First-principles data

Calculations on tetragonal Ga₂Te₃ (I4₁md) (-1.5% equibiaxial strain in (001)) with HSE06 yield a theoretical band gap of 1.63 eV. Measurements on unstrained Ga2Te3 (F-43m) find a band gap of 1.1 eV (298 K).
With MACE-MPA-0 (machine-learned potential), we obtain for monoclinic ScNbO₄ (C2/m) (+2.4% equibiaxial strain in (001)) (remark: without LO-TO splitting) a highest zone-center phonon frequency of 834 cm-1.
Calculations on orthorhombic ordered HfSn₀.₅Ge₀.₅O₄ (Cmmm) with r2SCAN yield a lattice constant a of 6.636 Å, a lattice constant b of 6.700 Å, a lattice constant c of 6.247 Å, a density of 8.086 g/cm³ and a mean distance to the nearest neighbour of 1.974 Å.
Calculations on monoclinic Na₂Cd₂SSe₂ (C2/m) with optB86b-vdW yield a hole mass (harmonic mean over directions) of 0.474 m_e.
Calculations on hexagonal SrAuSi (P6̄m2) with PBEsol yield a theoretical band gap of 0.00 eV.
Calculations on trigonal BaTlO₆I (P312) with r2SCAN+rVV10 yield a mean electron effective mass of 0.46 m_e.
With r2SCAN, we obtain for orthorhombic ordered Mg₀.₅Cd₀.₂₅Hg₀.₂₅S₀.₅Se₀.₅ (Pmm2) (+3% equibiaxial strain in (010)) a lattice constant a of 4.317 Å, a lattice constant b of 8.194 Å, a lattice constant c of 6.036 Å, a density of 4.539 g/cm³, a mean distance to the nearest neighbour of 2.551 Å and a shortest distance from Mg to its first shell of neighbours of 2.513 Å.
Calculations on tetragonal Rb₅NaO₂Te (P4/mmm) with SevenNet-l3i5 (machine-learned potential) yield a bulk modulus of 16 GPa.
With r2SCAN+SOC, we obtain for tetragonal Hf₂N₂S (I4/mmm) a formation energy of -1.82 eV/atom.
With r2SCAN, we obtain for trigonal TiMo₅Al₂C₄ (P3m1) a density of 7.030 g/cm³, a mean distance to the nearest neighbour of 2.222 Å, a lattice constant a of 3.033 Å, a lattice constant c of 18.67 Å and a mean distance from the Mo site to its first shell of neighbours of 2.150 Å.
Calculations on cubic Na₃BiS₄ (I4̄3m) (keeping the Na₃SbS₄ lattice) with PBEsol+D3(BJ) yield a theoretical smallest direct gap of 0.600 eV.
With HSE06, we obtain for Rb3Ag2AuCl6 (C2/m) a lowest optical phonon at the zone centre (negative if imaginary) of 21.65 cm⁻¹.
Calculations on tetragonal Rh₅Ni (P4/mmm) (at p = 4 GPa) with HSE06 yield a density of states within about 0.2 eV of the Fermi level of 0.832 states/eV per atom.
Calculations on Mn4BC (I422) with LDA yield a theoretical band gap of 0.00 eV.
Calculations on rhombohedral ScBiAl₂O₆ (R3) with r2SCAN yield a mean electron effective mass of 0.61 m_e.
Calculations on tetragonal Si₅CGe₄ (I4̄m2) (at p = 6 GPa) with HSE12s yield a density of states within about 0.2 eV of the Fermi level of 0.018 states/eV per atom.
Calculations on tetragonal Zr₂TiAu (P4/mmm) with EAM (force field) (remark: without LO-TO splitting) yield a highest zone-center phonon frequency of 231 cm-1.
With mBEEF, we obtain for rhombohedral KSnSb (R3m) a formation energy of -0.40 eV/atom.
With HSE06, we obtain for HfTi3C4 (Pm-3m) a theoretical band gap of 0.00 eV.
With PBEsol, we obtain for MnGa (P213) (at 15 GPa) (remark: without LO-TO splitting) a highest zone-center phonon frequency of 355 cm-1.
Calculations on δ-Al3Ni2 (P-3m1) (+1.5% shear strain between [0001] and [11-20]) with r2SCAN (remark: without LO-TO splitting) yield a highest zone-center phonon frequency of 389 cm-1.
Calculations on rhombohedral MgTaN₂ (R3̄m) with PET-MAD-S 1.6 (machine-learned potential) yield a volume of 10.4 Å³/atom.
With PBEsol, we obtain for rhombohedral BaPd₂Ge (R3̄m) an elastic constant C33 of 92.63 GPa, an elastic constant C44 of 12.48 GPa, a Drude plasma energy (mean over directions) of 5.720 eV, a Drude plasma energy (in the basal plane) of 6.864 eV, a Drude plasma energy (along c) of 1.987 eV and a resistivity times mean free path, ρλ (mean over directions) of 11.44 10⁻¹⁶ Ω m².
Calculations on Mg2ZnSe2Te (I-4m2) with r2SCAN yield a density of 4.047 g/cm³, a mean distance to the nearest neighbour of 2.571 Å, a lattice constant a of 4.254 Å, a lattice constant c of 18.12 Å and a mean distance from the Mg site to its 4 nearest neighbours of 2.667 Å.
With PBEsol, we obtain for rutile-type IrO₂ (strained +2.25% in shear between [100] and [001]) a lowest optical phonon at the zone centre (negative if imaginary) of 176.9 cm⁻¹.
Calculations on monoclinic KNa₂PO₃S (Cm) with MACE-MPA-0 (machine-learned potential) yield a shear modulus (Hill average) of 19.64 GPa, a Young's modulus (Hill average) of 50.02 GPa, a Poisson's ratio (Hill average) of 0.273, a longitudinal speed of sound in a polycrystal of 5.160 km/s, a transverse speed of sound in a polycrystal of 2.881 km/s and an elastic Debye temperature of 369.9 K.
Calculations on tetragonal Pd₅InSb (P4/mmm) with PET-OMat-S (machine-learned potential) yield a volume of 17.8 Å³/atom.
With HSE06, we obtain for tetragonal MgPtPd₂ (P4/mmm) (+2% equibiaxial strain in (001), other strain components zero) a lowest optical phonon at the zone centre (negative if imaginary) of 108.7 cm⁻¹.
With r2SCAN, we obtain for rhombohedral Ba₂NF (R3̄m) (at p = 6 GPa) a volume of 20.9 Å³/atom.
With PBEsol, we obtain for orthorhombic SrAgGe₃ (Fmm2) a theoretical band gap of 0.00 eV.
Calculations on orthorhombic ordered Hf₀.₅Ti₀.₅Ge₂ (Amm2) (-1.2% equibiaxial strain in (001)) with HISS+SOC yield a volume of 16.4 Å³/atom.
With r2SCAN, we obtain for orthorhombic ordered YSc₀.₅In₀.₅N₂ (Pmmm) a volume of 13.4 Å³/atom.